When Rh5Cu [P4/mmm] is calculated with DFT-HSE06, the lowest Γ-point phonon frequency excluding acoustic modes (imaginary reported as negative) is 88.64 cm-1.

We ran MACE-MPA-0 (machine-learned potential) on Cd₃N₂ [P6₃/mmc, no. 194] and found that its lowest Γ-point phonon frequency excluding acoustic modes (imaginary reported as negative) is 41.17 cm-1.